Computed values

crystal; space group; case; method; calculated E_g^dir [eV]
Al1 In1 O3; #140; on the lattice of LaAlO3; LDA; 0.403